{"compound": "VMnIrRh", "space_group": "Pmmm", "method": "LDA", "isotropic Poisson ratio (VRH)": 0.260, "longitudinal wave speed cL in a polycrystal [km s⁻¹]": 6.207, "transverse sound velocity vt of the polycrystalline aggregate [km s⁻¹]": 3.537, "Debye characteristic temperature from elastic data [K]": 503.8}
{"compound": "Ti4Al3", "space_group": "P6/mmm", "system": "+2% uniaxial strain along [11-20]", "method": "r²SCAN", "strain averaged over the two transverse directions [%]": -0.337}
{"compound": "Y4S3O4", "space_group": "Amm2", "method": "r²SCAN", "average volume per atom [Å3/atom]": 16.9}
{"compound": "KCoBr3", "space_group": "P6_3/mmc", "system": "FM state", "method": "GGA-PBEsol", "average volume per atom [Å3/atom]": 26.6}
{"compound": "Fe4Ir2GaSn", "space_group": "P-4m2", "method": "PBEsol+SOC", "N(E) within ~0.2 eV of EF [states/eV per atom]": 0.638, "maximum atom-resolved spin moment [μ_B]": 2.854, "maximum magnitude of the site-projected orbital moment [μ_B]": 0.081}
{"compound": "UNi6Ge6", "space_group": "P6/mmm", "method": "GGA-PBEsol", "total magnetic moment per atom [μ_B/atom]": 0.19}
{"compound": "α-Mg2V2O7", "space_group": "P2_1/c", "system": "-1% strain applied along the [010] axis", "method": "r²SCANh", "theoretical minimum direct band gap [eV]": 4.548, "strain energy Es [meV per atom]": 0.539, "uniaxial normal stress (compression negative) [GPa]": -1.497}
{"compound": "SrPbGe2O6", "space_group": "Fm-3m", "system": "-1.5% strain applied along the [111] axis", "method": "rVV10", "strain energy Es [meV per atom]": 2.717, "uniaxial normal stress (compression negative) [GPa]": -4.737}